Calculations on the chlorine–sulfur complex (Cl_{i}–S_{Si}) in diamond cubic elemental silicon (Cs geometry, charge q = +1) with HSE06 at r²SCAN's lattice yield a length of the Cl–Si bond at the defect center in a supercell of 64 lattice sites with single-k-point sampling of 2.057 Å and a S–Si separation averaged over 3 neighbours of the defect's sulfur atom (64-site supercell, single-k-point sampling) of 2.319 Å.